{"compound": "orthorhombic MgZn2O3", "space_group": "#44", "method": "PBEsol+D3", "atomic volume [Å3/atom]": 11.8}